r²SCAN+rVV10 with HSE06 band edges predicts that the TiS2–monolayer BiOBr interface (remark: this method failed a lab check: a barrier's change between two contacts, against spectra) has a p-type Schottky barrier height of 2.062 eV.

r²SCAN+rVV10 with HSE06 band edges gives P21/m Nb2Se3(10-1) on R-3m Bi2Se3(0001) (remark: this method failed a lab check: a barrier's change between two metals on one substrate) a p-type Schottky barrier height of 0.95 eV.

r²SCAN with HSE06 band edges gives crystalline Ni3Al on amorphous HfSiO4 (remark: a learned potential made the glass; doubtful) a p-type Schottky barrier height of 4.11 eV.

r²SCAN with hybrid band edges gives amorphous B2Hf2O7 on GaN (remark: a learned potential made the glass) a VBO (barrier for holes) of 1.374 eV.

r²SCAN with HSE06 band edges gives crystalline MoC on amorphous HfSiO4 with 4.5 O/nm² between them (remark: a learned potential made the glass; doubtful) a p-type Schottky barrier height of 4.256 eV.

r²SCAN with HSE06 band edges predicts that crystalline CuTa on amorphous Al2O3, with 2 interfacial O atoms per nm² (remark: a learned potential made the glass; doubtful) has a p-type Schottky barrier height of 4.25 eV.

r²SCAN with HSE06 band edges predicts that crystalline Pt3Al on amorphous ZrO2, with 7 interfacial O atoms per nm² (remark: a learned potential made the glass; doubtful) has a p-type Schottky barrier height of 2.207 eV.

r²SCAN with hybrid band edges predicts that amorphous Pr1O1.29N0.14 on 4H-SiC (remark: a learned potential made the glass; 4f levels left out) has a VBO (barrier for holes) of 0.876 eV.

r²SCAN with HSE06 band edges gives crystalline Ir3Al on amorphous Al2O3, with 7 interfacial O atoms per nm² (remark: a learned potential made the glass; doubtful) a p-type Schottky barrier height of 3.224 eV.

r²SCAN with HSE06 band edges predicts that largely disordered La3Cr on amorphous ZrO2, with 2 interfacial O atoms per nm² (remark: a learned potential made the glass; doubtful) has a p-type Schottky barrier height of 4.401 eV.

r²SCAN with HSE06 band edges predicts that crystalline NbTi on amorphous HfO2 (remark: a learned potential made the glass; doubtful) has a p-type Schottky barrier height of 4.291 eV.

r²SCAN with hybrid band edges predicts that an amorphous Sc0.7Hf0.3O1.65/GaN stack (remark: a learned potential made the glass) has a VBO (barrier for holes) of 1.194 eV.

r²SCAN with hybrid band edges gives an amorphous Hf0.9Ca0.1O1.9/4H-SiC stack (remark: a learned potential made the glass) a VBO (barrier for holes) of 2.07 eV.

r²SCAN with hybrid band edges gives an amorphous YO1.09N0.27/4H-SiC stack (remark: a learned potential made the glass) a VBO (barrier for holes) of 0.979 eV.

r²SCAN with HSE06 band edges predicts that largely disordered Sr3Rh on amorphous ZrO2 (remark: a learned potential made the glass; doubtful) has a p-type Schottky barrier height of 4.426 eV.

r²SCAN with HSE06 band edges predicts that SrZr on amorphous ZrO2 (remark: a learned potential made the glass; doubtful) has a p-type Schottky barrier height of 4.34 eV.

r²SCAN with HSE06 band edges gives largely disordered Zr3Ir on amorphous ZrO2 with 4.5 O/nm² between them (remark: a learned potential made the glass; doubtful) a p-type Schottky barrier height of 4.293 eV.

r²SCAN with HSE06 band edges predicts that largely disordered Mo3Ca on amorphous ZrO2 with 7 O/nm² between them (remark: a learned potential made the glass; doubtful) has a p-type Schottky barrier height of 4.197 eV.

r²SCAN with HSE06 band edges gives crystalline HfVN2 on amorphous HfO2 with 2 O/nm² between them (remark: a learned potential made the glass; doubtful) a p-type Schottky barrier height of 4.228 eV.

r²SCAN with HSE06 band edges predicts that crystalline WYC2 on amorphous ZrO2 (remark: a learned potential made the glass; doubtful) has a p-type Schottky barrier height of 4.252 eV.

r²SCAN with hybrid band edges predicts that an amorphous P0.6Ta0.4O2.5/GaN stack (remark: a learned potential made the glass) has a VBO (barrier for holes) of 1.127 eV.

r²SCAN with HSE06 band edges predicts that HfPb on amorphous Al2O3 (remark: a learned potential made the glass; doubtful) has a p-type Schottky barrier height of 4.254 eV.

r²SCAN with HSE06 band edges predicts that BeTc on amorphous HfO2 (remark: a learned potential made the glass; doubtful) has a p-type Schottky barrier height of 3.951 eV.

r²SCAN with HSE06 band edges predicts that largely disordered TiZn on amorphous ZrO2 (remark: a learned potential made the glass; doubtful) has a p-type Schottky barrier height of 4.17 eV.